DFT results

DFT-PBEsol predicts that rhombohedral Nb<sub>2</sub>TaVC<sub>4</sub> (R-3m) (remark: without LO-TO splitting) has a top zone-centre optical mode of 684 1/cm.

DFT-PBEsol gives Ti2MoAl (P42/mmc) a volumetric mass density of 5.828 g/cm^3, a ⟨d<sub>NN</sub>⟩ of 2.563 Å, a cell parameter a of 4.989 Å, a unit-cell parameter c of 5.007 Å and an average of the 14 shortest interatomic distances from the Ti site of 2.903 Å.